{"formula": "LiHCl2", "sg": "R-3m", "xc": "the Bethe-Salpeter equation for an X-ray absorption spectrum (on r²SCAN's bands)", "cross-section at the first peak of the Li K edge by the Bethe-Salpeter equation [Mb]": 18.04}